Computed values

ZnHfO3 (Cm) was studied in r2SCAN, where its electron effective mass equals 0.40 electron masses.
Within vdW-DF-cx, ordered Sc0.5Al0.5N (C2/m) (biaxially strained by -0.8% in the (010) plane) is found to have an electron effective mass of 0.34 electron masses.
Li2TaNbO6 (C2) (-1.5% biaxial strain in the (001) plane) was studied in PBE, where its electron effective mass equals 1.68 electron masses.
A nanosheet of ZnH2O2 was studied in r2SCAN, where its electron effective mass equals 0.56 electron masses.
Within PBEsol, ScZnInO4 (R3m) (biaxially strained by +0.75% in the (11-20) plane) is found to have an electron effective mass of 0.25 electron masses.
A nanosheet of In2SbBr was studied in PBEsol, where its electron effective mass equals 0.44 electron masses.
AlGa3B4N4P4 (P-6m2) was studied in PBE+D3 (remark: doubtful: the gap is so narrow that the bands may be inverted), where its electron effective mass equals 0.11 electron masses.
Sc5In2N7 (R-3m) (biaxially strained by +0.75% in the (0001) plane) was studied in PBE, where its electron effective mass equals 0.51 electron masses.
Within r2SCAN, SnGeSiCO8 (Imm2) is found to have an electron effective mass of 0.40 electron masses.
Within PBE, ZnSnBr6 (R-3) is found to have an electron effective mass of 0.28 electron masses.
Within rev-vdW-DF2, a sheet of SnSSe (+2.25% uniaxial strain in its plane, at right angles to a shortest lattice vector, other dimensions held) is found to have an electron effective mass of 0.36 electron masses.
Within rev-vdW-DF2, Lu2Si2O7 (C2/m) (on the lattice of Sc2Si2O7) is found to have an electron effective mass of 0.49 electron masses.
Ga5AlN6 (R3) (-0.5% uniaxial strain along [0001]) was studied in PBEsol, where its electron effective mass equals 0.20 electron masses.
LiScTe2 (R-3m) was studied in PBEsol, where its electron effective mass equals 0.46 electron masses.
Within TPSS, La4Ti3O12 (R-3) (remark: doubtful) is found to have an electron effective mass of 1.93 electron masses.
Within vdW-DF-C09, Ta3NbN4O4 (Cm) (biaxially strained by +1% in the (001) plane) is found to have an electron effective mass of 1.25 electron masses.
Within GLLB-SC, ordered Ge0.5Si0.5O2 (Pmn21) is found to have an electron effective mass of 0.43 electron masses.
GaVO4 (Cmmm) was studied in LAK, where its electron effective mass equals 0.87 electron masses.
Mg2TiSnO6 (R3) (-3.6% biaxial strain in the (10-10) plane, other dimensions held) was studied in LDA+U, where its electron effective mass equals 0.74 electron masses.
NaInO2 (R-3m) (+2% uniaxial strain along [11-20]) was studied in revPBE+D3(BJ), where its electron effective mass equals 0.29 electron masses.
K3Bi (Fm-3m) (at 2 GPa) was studied in r2SCAN, where its electron effective mass equals 0.13 electron masses.
Within PBE, Ag2LiScCl6 (Fm-3m) (pressure: 6 GPa) is found to have an electron effective mass of 0.33 electron masses.
K2InGaSe4 (I-42m) was studied in LDA, where its electron effective mass equals 0.37 electron masses.
MnCd2S3 (I-4m2) was studied in PBE, where its electron effective mass equals 0.25 electron masses.